We ran PET-OMAD-S (machine-learned potential) on Cu1 S3 Sr1 Y1 in No. 63 and found that its V/N is 20.9 Å³ per atom.
When SnTe2 in R-3m (on the lattice of TiTe2) is calculated with HSE12, the electronic DOS in a window of about ±0.2 eV centered on the Fermi energy is 0.469 states/eV per atom and the ⟨vF⟩ is 7.561 10⁵ m/s.
We ran HSE12+SOC on C4 Nb1 Ti3 in No. 166 and found that its V/N is 10.2 Å³ per atom.
When W2Ta2S7Se in P3m1 is calculated with rVV10 (remark: without LO-TO splitting), the maximum zone-center phonon frequency (no LO-TO splitting) is 397 cm⁻¹.